Task: estimate the r²SCAN+rVV10//rev-vdW-DF2 result for the reaction Si2H6* → SiH3SiH2* + H* on Si-terminated tetragonal WSi2(112) precovered with 4.0 N(CH3)2 per nm² (1.24 nm² cell) (remark: the same calculation in rev-vdW-DF2 missed its lab check on clean surfaces' barriers).
Answer: activation barrier relative to the adsorbed reactant 0.62 eV, transition-state energy relative to the separately adsorbed products 1.42 eV, transition-state energy referenced to the vapor-phase reactant 0.27 eV and transition-state energy relative to that on the clean surface, both referenced to the gas phase 0.35 eV

Task: estimate the PBEsol on r²SCAN geometries result for the recoil ejection of Ta from the surface of bare Ta(100) (kick along the outward normal to the Ta atom, which has 9 Ta-Ta bonds to the surface and is outermost, 0.87 nm² cell at 0 K) (remark: the same calculation in r2SCAN missed its lab check on differences between elements' cohesive energies).
Answer: energy to remove a neutral Ta atom to infinity without relaxation 9.96 eV

Task: estimate the HSE06 ΔSCF on r²SCAN+rVV10 geometries result for a C atom (in C5H5F3O2; bonded to O and 2 C, and to C of the surface) of reacted trifluoroacetylacetone (enol) (turned into C6H8F3O2 (with CH3 from the slab, on Si)) on α-cristobalite SiO2(101) slab terminated by 2.4 Me3SiO and 2.4 OH groups per nm² of surface (areal coverage of 0.61 per square nanometer) (remark: not checked against measurements; one of several forms of this termination; other products may be lower).
Answer: core-level C 1s binding-energy shift (relative to C bonded to O and 2 C in gaseous Htfac, 1.24, 1.41 and 1.54 Å from its heavy neighbours) -1.69 eV

Task: estimate the HSE result for N_O in B-Nb2O5 (8f site, 2-fold Nb coordination, ⟨d⟩ = 1.94 Å) (remark: an unsure finite-size correction; the host's gap is unsure; not checked against measurements).
Answer: (7+/5+) CTL above the VBM 1.62 eV and (7+/5+) CTL below the CBM 2.46 eV

Q: What does DD-RSH-CAM give for Cr_Mg in ordered Mg0.5Zn0.5Se [P-4m2] (atomically ordered alloy) (remark: this method missed its lab check on levels)?
A: The full width at half maximum of the emission band at 300 K for electron capture at charge +1 is 0.39 eV.

Q: What does RPBE//rev-vdW-DF2 give for Si2H6 on the Ni-terminated (100) surface of δ-Ni2Si (axes b < a < c) bearing 13.4 Si atoms per nm² (slab area 1.05 × 10⁻¹⁴ cm² per cell) (remark: the same calculation in rev-vdW-DF2 missed its lab check on clean surfaces)?
A: The ΔE_ads (negative for stable adsorption) is 0.25 eV.

Q: What does HSE06 on r²SCAN geometries give for an O atom (bonded to 1 In and 3 Zn; 3.24 Å from the defect) at interstitial H (charge -1; as a hydroxyl; nearest metals Zn at 2.2 Å, Zn at 2.4 Å, Zn at 2.5 Å, Zn at 2.5 Å and Zn at 2.6 Å) in amorphous In-Zn oxide (In:Zn = 1:3) (remark: such values missed their lab check; a learned potential made the glass; it may ionize in a larger cell; metals trap two of the electrons, and in HSE06 such forms are almost never as stable as charge +1)?
A: The electric quadrupole coupling constant C_Q of the O-17 nucleus is 3.34 MHz.

Task: estimate the PBEsol with a finer k-mesh on r²SCAN+rVV10 geometries result for a short-circuited Cr(001)/PbZr0.5Ti0.5O3(001)/Cr(001) capacitor with a tetragonal P4mm film (16 cation planes thick, ending in (Zr,Ti)O2 below and PbO above, ordered alloy, bcc Cr strained to fit the film, abrupt single-domain model, polarized toward the top interface) (remark: the same calculation in HSE06 missed its lab check; sensitive to spin; a band edge may be pinned at the Fermi level).
Answer: n-type Schottky barrier with polarisation pointing away from the interface 0.36 eV, electron barrier Φ_e at the interface with positive bound polarization charge 0.26 eV, E_F − E_V at the interface that the polarisation points away from 2.04 eV and hole barrier Φ_h at the interface with positive bound polarization charge 2.13 eV